compound & space group & case & functional & remark & CBM effective mass [mₑ] \\
\hline
Al4PAs2Sb & Cm & - & GGA-PBEsol & doubtful & 0.31 \\
YSc$_2$In$_2$N$_5$ & R$\bar{3}$m, #166 & biaxial ε$_∥$ = -0.8%, (0001) plane & GGA-PBEsol & - & 0.33 \\
KLiH2Te2 & Pm, monoclinic & +1.6% uniaxial strain along [001] & MS2 & - & 0.70 \\
Pb$_2$TiSnO$_6$ & I4mm, #107 & biaxial ε$_∥$ = +1.6%, (001) plane & r²SCAN & - & 0.33 \\
W2S3Se & - & sheet, +4% biaxial strain in its plane & GGA-PBE & - & 0.28 \\
Cd3ZnS3Se & Pm & +1.5% uniaxial strain along [010] & GGA-PBEsol & - & 0.11 \\
elpasolite Cs$_2$LiYCl$_6$ & Fm$\bar{3}$m, #225 & -1% [110] uniaxial strain & r²SCAN & - & 1.39 \\
AsAl$_2$BN$_4$ & Cm, #8 & - & r²SCAN+rVV10 & - & 1.10 \\
senarmontite (Sb$_2$O$_3$) & - & biaxial ε$_∥$ = +1%, (001) plane & r²SCAN+D3(BJ) & - & 0.58 \\
CsCuCl$_3$ & C222$_1$, #20 & biaxial ε$_∥$ = -1%, (001) plane & GGA-PBEsol & - & 3.30 \\
ordered MoS$_{0.25}$Se$_{1.75}$ & Cm, #8 & - & LDA & doubtful & 0.53 \\
Sn$_2$Ge$_2$SeTe$_3$ & - & two-dimensional structure & rev-vdW-DF2 & - & 0.29 \\